First-principles data

* TiTa$_4$W$_5$ (P4/mmm, no. 123): PET-OMAD-S (machine-learned potential) formation energy from the elements -0.04 eV/atom
* K$_2$PuCl$_6$ (C2/m, no. 12): PET-OMat-S (machine-learned potential) formation energy from the elements -2.09 eV/atom
* Ba$_2$Sr$_6$Mg (Immm, no. 71): OFR2 (remark: doubtful: it includes the strain energy of another functional's geometry) formation energy from the elements 0.03 eV/atom
* TaWMoSe$_6$ (Cm, no. 8): DFT (LDA) (remark: doubtful: it includes the strain energy of another functional's geometry) formation energy from the elements -0.71 eV/atom
* YLuS$_3$ (Cmcm, no. 63): DFT-PBEsol formation energy from the elements -2.10 eV/atom
* NbMo$_2$Pt (Ama2, no. 40): DFT (r2SCAN) formation energy from the elements -0.23 eV/atom
* Ba$_4$Cu$_3$AuAs$_4$ (Imm2, no. 44): DFT (r2SCAN) formation energy from the elements -0.96 eV/atom
* PbCdSn2S4 (Pm): r2SCAN+rVV10 formation energy from the elements -0.63 eV/atom